Simulation summary

breakdown of Ir(C2H4)2 already adsorbed on iridium (211) into Ir(C2H4)* and C2H4*
functional: harmonic transition-state theory on r2SCAN+rVV10//rev-vdW-DF2
remark: the same calculation in rev-vdW-DF2 missed its lab check on barriers
log₁₀ of the forward rate constant k_f (s⁻¹) at 200 °C: 11.4
log₁₀ of the forward rate constant k_f (s⁻¹) at 300 °C: 11.7
log₁₀ of the forward rate constant k_f (s⁻¹) at 400 °C: 11.8
common logarithm of the rate constant of the back reaction in s⁻¹ per site, at 300 °C and unit coverages: 4.8

the reaction Ru(acac)(CO)2* → Ru(CO)2* + acac* on Ru(10-15), acac: acetylacetonate
functional: harmonic transition-state theory on r2SCAN+rVV10//rev-vdW-DF2
remark: the same calculation in rev-vdW-DF2 missed its lab check on barriers; the barrier may be far too high, as the path may not begin at the reactant's lowest pose; DFT didn't follow the whole path
log₁₀ of the forward rate constant k_f (s⁻¹) at 200 °C: 3.7
log₁₀ of the forward rate constant k_f (s⁻¹) at 300 °C: 5.4
log₁₀ of the forward rate constant k_f (s⁻¹) at 400 °C: 6.6
common logarithm of the rate constant of the back reaction in s⁻¹ per site, at 300 °C and unit coverages: 1.0

reaction Si(CH3)(N(CH3)2)* → N(CH3)2* + SiCH3* on Mo(110)
functional: harmonic transition-state theory on RPBE//rev-vdW-DF2
log₁₀ of the forward rate constant k_f (s⁻¹) at 200 °C: 10.7
log₁₀ of the forward rate constant k_f (s⁻¹) at 300 °C: 11.1
log₁₀ of the forward rate constant k_f (s⁻¹) at 400 °C: 11.4
common logarithm of the rate constant of the back reaction in s⁻¹ per site, at 300 °C and unit coverages: 5.2

splitting of CCHCHCHCCHCHC* into CHCHCHC* and CCHCHC* on the (111) face of rhodium with preadsorbed nitrogen at 4.0 × 10¹⁴ cm⁻², 1.01 nm² cell
functional: harmonic transition-state theory on rev-vdW-DF2
remark: this method missed its lab check on clean surfaces' barriers; the layer rearranges into a higher form than its reference, and a lower one may exist
log₁₀ of the forward rate constant k_f (s⁻¹) at 200 °C: -1.0
log₁₀ of the forward rate constant k_f (s⁻¹) at 300 °C: 1.6
log₁₀ of the forward rate constant k_f (s⁻¹) at 400 °C: 3.4
common logarithm of the rate constant of the back reaction in s⁻¹ per site, at 300 °C and unit coverages: 4.5